DFT results

Q: What does r2SCAN give for a W interstitial (Wᵢ) in Al₃YN₄ (Cm, no. 8) (an ordered alloy) (remark: the guest may have taken a host atom's site; this charge state isn't settled)?
A: The W–N nearest-neighbour bond length for charge +6 is 1.84 Å and the W–N nearest-neighbour bond length for charge +5 is 1.87 Å.

Q: What does HSE06 give for W on Sc's site in ScAl7N8 (Cm) (an ordered alloy)?
A: The W–N nearest-neighbour bond length for charge 0 is 1.98 Å, the W displacement from the ideal lattice site, charge state 0 is 0.25 Å, the W–N nearest-neighbour bond length for charge -1 is 2.03 Å, the W displacement from the ideal lattice site, charge state -1 is 0.48 Å, the W–N nearest-neighbour bond length for charge -2 is 2.10 Å and the W displacement from the ideal lattice site, charge state -2 is 0.33 Å.